compound & symmetry & system & theory & remark & result \\
\hline
LaNiInRuO6 & P21 & - & r²SCAN+U & - & site magnetic moment (max.) 1.65 Bohr magnetons; saturation magnetization 0.00 T; energy gain of the FM state over the most stable alternative spin configuration -38 meV per magnetic atom \\
SnGe2O5 & P21/c & - & r²SCAN+rVV10 & - & density ρ 6.24 g cm⁻³; energy relative to competing phases 49 meV/atom; crystal binding energy relative to isolated atoms 4.98 eV atom⁻¹ \\
Li2BeF4 & Fd-3m & - & HSE & - & theoretical energy band gap 11.62 eV \\
Ba2YO4 & I4/mmm & - & r²SCAN & - & formation energy from the elements -2.92 eV atom⁻¹ \\
CdCr2Te2 & P-4m2 & - & r²SCAN & - & incompressibility 40 GPa \\
MnSi2B12 & Pnma & - & r²SCAN & - & atomic volume 9.3 Å3/atom \\
SrFeMoO4 & Pmc21 & - & r²SCAN+U & - & formation energy from the elements -2.23 eV atom⁻¹ \\
HfB4O8 & Pnma & - & HSE & - & E (HSE06) 332 GPa; shear modulus (HSE06) 132 GPa; K 233 GPa \\
MgZnBeO3 & Cmc21 & - & r²SCAN & - & atomic volume 8.7 Å3/atom \\
MgNb2Si & P42/mmc & - & r²SCAN & - & density ρ 5.93 g cm⁻³; energy relative to competing phases 383 meV/atom; crystal binding energy relative to isolated atoms 4.92 eV atom⁻¹; DOS at E_F 0.57 per eV per atom \\
Y4MnFe3O12 & P21/c & - & a test of r²SCAN's magnetic order (no splitting calculated) & not an altermagnet & average altermagnetic spin splitting (HSE06) 0.000 eV \\
HgZn2In4Se9 & P1 & (10-1) surface & r²SCAN+rVV10 & - & surface energy 0.51 J/m² \\